First-principles data

| formula | case | theory | remark | result |
|---|---|---|---|---|
| amorphous SiO2 with 4.1 OH per nm² | reaction O-H* + RuO4 → O-RuO3(OH)* at a full inhibitor layer of trimethoxy(propyl)silane (bound by Si(nPr)(OMe)3 + H* → SiC5H13O2* + CH4O; 2.8 per nm²), 1.45 nm² cell | r²SCAN+rVV10 | an unconfirmed saddle; one patch of a glass that a learned potential made; the slab has a lower form | shorter of the two reacting H-O distances at the TS 1.12 Å; longer forming-or-breaking H-O distance at the TS 1.31 Å; interatomic distance between the reacting ruthenium and oxygen atoms at the transition state 2.29 Å |
| amorphous Si3N4 with 4.3 NH2 and 4.3 NH per nm² | reaction N-H* + MoO2(acac)2 → N-MoO2(acac)* + Hacac (MoO2(acac)2 = bis(acetylacetonato)dioxomolybdenum) at a full inhibitor layer of acetic acid (bound by AcOH + NH2* → C2H3O2* + NH3; 4.3 per nm²), 1.16 nm² cell | r²SCAN+rVV10 | an unconfirmed saddle; one patch of a glass that a learned potential made; the slab has a lower form | interatomic distance between the reacting hydrogen and oxygen atoms at the transition state 1.20 Å; interatomic distance between the reacting molybdenum and nitrogen atoms at the transition state 2.12 Å; interatomic distance between the reacting nitrogen and hydrogen atoms at the transition state 1.33 Å; shorter of the two reacting Mo-O distances at the TS 2.07 Å; longer forming-or-breaking Mo-O distance at the TS 3.57 Å |